RPA@PBEsol//r²SCAN+rVV10 predicts that H2O(ads) on a-SiO2, OH site density 4.1 /nm² (molecular adsorbate, areal density 0.69 nm⁻²) (remark: the same calculation in CCSD(T)-corrected RPA+rSE missed its lab check; one small patch, and a learned potential made the glass; the surface is metastable, as it has a lower form) has an adsorption energy E_ads (negative = exothermic) of -0.61 eV.

r²SCAN+rVV10 predicts that NH2 on Cl-terminated Si(111), all top-layer Si dangling bonds capped by Cl (molecular adsorbate, areal density 0.87 nm⁻²) (remark: not checked against measurements; distant slab atoms move, so it may depend on the cell's size; at best metastable, as a reacted form is lower in r2SCAN+rVV10) has an adsorption energy E_ads (negative = exothermic) of -1.21 eV.

HSE06-D3//r²SCAN+rVV10 gives Hf(OMe)4 adsorbed on hydroxylated monoclinic HfO2(-111), with 2.3 terminal OH and 2.3 bridging OH per nm² (molecular adsorbate, areal density 0.76 nm⁻²) (remark: not checked against measurements; counts from the monomer, though the vapour can be largely dimers; a bond of the surface opens) an adsorption energy E_ads (negative = exothermic) of -4.24 eV.

r²SCAN+rVV10 gives clean amorphous Al2O3 with adsorbed AlCl3 (molecular adsorbate, areal density 0.90 nm⁻²) (remark: not checked against measurements; partly dissociated, with a bond stretched by over 18%; one small patch, and a learned potential made the glass; counts from the monomer, though the vapour can be largely dimers; a bond of the surface opens) an adsorption energy E_ads (negative = exothermic) of -3.54 eV.